First-principles data

| Compound | Symmetry | Case | Method | Result |
|---|---|---|---|---|
| CdHg6S7 | R3m | - | HISS | theoretical band gap 0.98 eV |
| TaB | Cmcm | +0.8% biaxial strain in the (001) plane | r2SCAN | lowest optical phonon at the zone centre (negative if imaginary) 163.4 cm⁻¹ |